CoCrP$_2$ (space group P2$_1$/m, no. 11), cobalt-site iron (Fe$_{\mathrm{Co}}$), 25% Fe by r2SCAN+rVV10 => density of states within about 0.4 eV of the Fermi energy 0.677 states/eV per atom
Ba$_4$CaO$_{12}$Sn$_3$ (space group Im$\bar{3}$m, no. 229) by optB88-vdW => density of states within about 0.4 eV of the Fermi energy 0.738 states/eV per atom